DFT results

Crystal  System  Functional  Rise of the Cl (at 13.2 fs) [Å]  Rise of the Cl (at 26.4 fs) [Å]  Rise of the Cl (at 41.8 fs) [Å]  Rise of the Cl (at 63.8 fs) [Å]  Rise of the Cl (at 90.2 fs) [Å]
H-terminated Si0.5Ge0.5(100)-(2×1), one H per dimer atom, with Cl replacing H at 4.9 nm⁻²  recoil ejection of Cl from the surface, outermost Cl atom with 1 Cl-Ge bond to the surface, 3.997 eV recoil along the outward surface normal, 1.22 nm² cell, 0 K, single trajectory  r²SCAN molecular dynamics  0.58  1.07  1.52  2.02  2.51